Computed values

HSEsol gives CaMg<sub>2</sub>Te<sub>3</sub> (Immm) a calculated band gap of 1.63 eV. HSE06 predicts that Sc4PdNi2Cu (R-3m) (+1% biaxial strain in the (10-10) plane, other dimensions held) has a calculated band gap of 0.00 eV. HSE06 predicts that NbPt<sub>3</sub> (Pm-3m) (-0.5% biaxial strain in the (001) plane) has a calculated band gap of 0.00 eV. r2SCAN predicts that Cd2HgZnSTe3 (Amm2) has a calculated band gap of 0.19 eV. HLE17 predicts that MgZrIrIn (F-43m) (+3% biaxial strain in the (001) plane) has a calculated band gap of 0.37 eV. HSE06 gives ZnHfO<sub>3</sub> (Pnma) a calculated band gap of 4.72 eV. HSE06 predicts that RhNiHg<sub>2</sub> (P4/mmm) has a calculated band gap of 0.00 eV. HSE06 gives Zr<sub>4</sub>CN<sub>2</sub> (I-4m2) (on the lattice of Nb4CN2) a calculated band gap of 0.00 eV. HSE06 predicts that SrRuSi<sub>3</sub> (I4mm) (on the lattice of SrRuGe3) has a calculated band gap of 0.00 eV. HISS predicts that ZrVBr6 (P-31m) has a calculated band gap of 3.13 eV. HSE06 predicts that RhPdZnAl (P4mm) (+3% uniaxial strain along [110]) has a calculated band gap of 0.00 eV. MS1 predicts that SrNiSi<sub>2</sub> (R-3m) has a calculated band gap of 0.00 eV. HSE06 gives SiGe (R3) (at 2.5 GPa) a calculated band gap of 0.00 eV. In experiments on Si0.5Ge0.5 (alloy, amorphous), the optical gap is 1.45 eV (film, hydrogenated a-Si,Ge:H, about 50 at.% Ge, glow discharge, Tauc plot). HSE06 gives monoclinic NbLuS4 (C2/c, monoclinic) a calculated band gap of 0.85 eV. HSE06 gives Hf<sub>4</sub>SiC<sub>2</sub>P (P-6m2) a calculated band gap of 0.00 eV. PBEsol predicts that SrPbF<sub>6</sub> (R-3) (on the lattice of SrSnF6) has a calculated band gap of 3.91 eV.